r2SCAN meta-GGA predicts that Y2RhNi (P4/mmm) (remark: without LO-TO splitting) has a highest zone-center phonon frequency of 203 cm-1.
GGA-PBEsol predicts that HgZn₃S₃Se (R3m) has a bulk modulus of 70 GPa.
PET-MAD-S 1.6 (machine-learned potential) predicts that Al₆P₃As₂Sb (P-4m2) has a bulk modulus of 69 GPa.
PET-OMat-S (machine-learned potential) predicts that TiTa₅C₆ (P-3m1) has a bulk modulus of 304 GPa.
optB88-vdW predicts that Cd5S4Te (P3m1) (remark: doubtful: it includes the strain energy of another functional's geometry) has a formation energy of -0.64 eV/atom.
HISS gives CdCN2 (R-3m) (+0.75% uniaxial strain along [11-20]) a calculated band gap of 4.24 eV.
GGA-PBEsol predicts that Fe₃CoPd₂ (P4/mmm) has a net magnetic moment of 1.81 μB/atom.
r2SCAN meta-GGA gives Ir2ZnAl (P4/mmm) a lattice constant a of 2.989 Å, a lattice constant c of 6.014 Å, a density of 14.73 g/cm³ and a mean distance to the nearest neighbour of 2.585 Å.
r2SCAN meta-GGA predicts that MoRu₄Al₃ (P4/mmm) has a lowest optical phonon at the zone centre (negative if imaginary) of 155.4 cm⁻¹.
LAK predicts that ScInSb2S6 (R3m) (remark: doubtful: it includes the strain energy of another functional's geometry) has a formation energy of -0.82 eV/atom.
r2SCAN meta-GGA gives Pt₅Al (P4/mmm) (remark: doubtful) a Drude plasma energy (along c) of 4.853 eV.
GGA-PBEsol gives AgCuAl (P-6m2) a calculated band gap of 0.00 eV.
HSE06+BSE gives Li₂BaGeO₄ (I-42m) a binding energy of the lowest direct exciton of 0.611 eV, an energy of the lowest bright exciton of 5.096 eV and a refractive index at 589 nm with excitons of 1.904.
PET-OMat-S+D3(BJ) (machine-learned potential) gives TeBr₃ (Cm) (pressurized to 1 GPa) a volume of 31.3 Å³/atom.
HSE06 hybrid DFT predicts that W₃Ru (Immm) has a lowest optical phonon at the zone centre (negative if imaginary) of 108.2 cm⁻¹.
PET-MAD-S 1.6+D3(BJ) (machine-learned potential) predicts that RbNa4AuP2 (R-3m) has a formation energy of -0.55 eV/atom.